| Crystal | System | Theory | Remark | Result |
|---|---|---|---|---|
| gas-phase dissociation CuCl(NMe3) → CuCl + NMe3 | - | ωB97M-V//ωB97X-D3(BJ) | not checked against measurements | bond dissociation energy (BDE) at 0 K 1.82 eV |
| amorphous InGaZnO4 | O atom (bonded to 2 In, 1 Ga and 1 Zn; 3.89 Å from the defect) at an O vacancy (charge 0; the missing O was bonded to 1 In and 3 Zn; nearest metals In at 1.6 Å, Zn at 1.8 Å, Zn at 2.2 Å, Zn at 2.6 Å and In at 3.2 Å) | r2SCAN | such values missed their lab check; a learned potential made the glass | NQCC C_Q for ¹⁷O 1.64 MHz; quadrupolar asymmetry 0.53 |
| adsorbed RuO(acac) on the ruthenium (10-11) surface | acac: acetylacetonate | RPBE//rev-vdW-DF2 | the same calculation in rev-vdW-DF2 missed its lab check | E_f (vs. Ru(s), CH4(g), H2O(g), H2(g)) 6.56 eV |
| formation of Ti(NH)* and CH3CH(CH3)OH* from Ti(CH3CH(CH3)OH)(NH)* on TiN(100) terminated by both N and Ti atoms | - | rev-vdW-DF2 | this method missed its lab check | activation energy (Ea) relative to the adsorbed reactant state 0.92 eV |
| polar orthorhombic (space group No. 29) ZrO2 co-substituted with La (3.12% of cation sites) and Ga (3.12% of cation sites) plus compensating O-site vacancies (1.56% of O sites) | relaxed lattice parameters and positions (zero stress), one Zr30LaGaO63 SQS, no configurational averaging | HSE06 | not checked against measurements | lattice parameter a 5.271 Å; lattice parameter b 5.054 Å; unit-cell edge c 5.107 Å |
| rutile-structured TiO2 with 2 aluminum substituted for titanium and 1 missing oxygen atom per 8 formula units | lowest arrangement found, (100) film at 0% biaxial strain, space group Cm, the ideal rutile cell's axes, single domain at 0 K and fixed strain | r²SCAN+rVV10 with PBEsol's Born charges and ε∞ | this method missed its lab check; undoped rutile TiO2 comes out much too soft | directionally averaged static relative permittivity εr 42.0; static dielectric constant εs normal to the film plane 29.3; a-axis static dielectric constant 29.4; εb(0) 29.4; static dielectric constant along c 67.2 |
| Rh(acac)3 adsorbed on Al/Rh-terminated RhAl(110) | acac: acetylacetonate | optB88-vdW//rev-vdW-DF2 | the same calculation in rev-vdW-DF2 missed its lab check | adsorption energy ΔE_ads (exothermic negative) -1.27 eV; E_f (vs. Rh(s), CH4(g), H2O(g), H2(g)) 14.86 eV |
| Ga2O3 in the amorphous phase | Ga atom (bonded to 4 O; 2.91 Å from the defect) at interstitial H (charge -1; as H on metal; nearest metals Ga at 1.5 Å, Ga at 2.9 Å, Ga at 2.9 Å, Ga at 3.0 Å and Ga at 3.0 Å) | r2SCAN | such values missed their lab check; a learned potential made the glass; usually not the lowest form at this charge; includes a lasting rearrangement of the glass | ⁷¹Ga quadrupole coupling C_Q (eQV_zz/h) -17.1 MHz; quadrupolar asymmetry 0.62 |